Computed values

## surface step Rh(acac)3* → Rh(acac)2* + acac* on a slab of Rh(211) carrying 5.6 preadsorbed NH per nm², 1.78 nm² cell, acac: acetylacetonate
rev-vdW-DF2 results
remark: this method missed its lab check on clean surfaces' barriers; DFT didn't follow the whole path
intrinsic activation energy of the surface step, from the adsorbed reactant: 1.37 eV

## elementary step Rh(CH$_2$CHCH$_2$)(CH$_2$CHCH)* → Rh(CH$_2$CHCH$_2$)* + CH$_2$CHCH* on RhAl(110) (Al/Rh termination) precovered with 3.0 I per nm², 1.01 nm² of surface per periodic cell
optB88-vdW//rev-vdW-DF2 results
remark: the same calculation in rev-vdW-DF2 missed its lab check on clean surfaces' barriers; the barrier may be too high, as the path starts above the reactants' lowest state; the saddle has no imaginary mode on a rigid slab; the barrier may be too low, as DFT didn't follow the whole path
intrinsic activation energy of the surface step, from the adsorbed reactant: 1.43 eV
reverse activation energy relative to the separately adsorbed products: 1.24 eV

## reaction IrCp(CO)2* → Ir(cyclo[CCHCHCHCH])(CO)2* + H* on Ir(111) precovered with 7.4 O per nm², 1.61 nm² of surface per periodic cell
optB88-vdW//rev-vdW-DF2 results
remark: the same calculation in rev-vdW-DF2 missed its lab check on clean surfaces' barriers; the barrier may be far too high, as the path may not begin at the reactant's lowest pose
intrinsic activation energy of the surface step, from the adsorbed reactant: 1.72 eV
transition-state energy referenced to the vapor-phase reactant: -0.57 eV

## reaction Al(N(CH3)2)(Cp)* → Al(Cp)* + N(CH3)2* on Al/Cu-terminated θ-CuAl2(101)
r2SCAN+rVV10//rev-vdW-DF2 results
remark: the same calculation in rev-vdW-DF2 missed its lab check
intrinsic activation energy of the surface step, from the adsorbed reactant: 0.40 eV

## decomposition of CH$_3$CH(CH$_3$)OH* into CH$_3$CH(CH$_3$)O* and H* over Ru(0001) with MeCp preadsorbed at 1.9 × 10¹⁴ cm⁻², 1.59 nm² of surface per periodic cell
optB88-vdW//rev-vdW-DF2 results
remark: the same calculation in rev-vdW-DF2 missed its lab check on clean surfaces' barriers
intrinsic activation energy of the surface step, from the adsorbed reactant: 0.63 eV

## Al(N(CH$_3$)$_2$)(acac)_ads → Al(N(CH$_3$)$_2$)_ads + acac_ads on a RuAl(110) slab with a mixed Al/Ru surface layer, acac: acetylacetonate
r2SCAN+rVV10//rev-vdW-DF2 results
remark: the same calculation in rev-vdW-DF2 missed its lab check; DFT didn't follow the whole path; the slab's lower magnetic state isn't used
intrinsic activation energy of the surface step, from the adsorbed reactant: 1.13 eV

## reaction Hf(CH3O)(MeCp)(CH3)* → Hf(CH3O)(CH3)* + (MeCp)* on Si-terminated HfSi(210) (axes b < c < a)
optB88-vdW//rev-vdW-DF2 results
remark: the same calculation in rev-vdW-DF2 missed its lab check; the barrier may be too low, as DFT didn't follow the whole path; a much lower path may exist
intrinsic activation energy of the surface step, from the adsorbed reactant: 1.83 eV

## dissociation of adsorbed BH$_2$OC(CH$_3$)(CHC(CH$_3$)(O)) into acac* and BH$_2$* on Mo(110), acac: acetylacetonate
optB88-vdW//rev-vdW-DF2 results
remark: the same calculation in rev-vdW-DF2 missed its lab check; a lower, chelated state may have been missed
intrinsic activation energy of the surface step, from the adsorbed reactant: 0.49 eV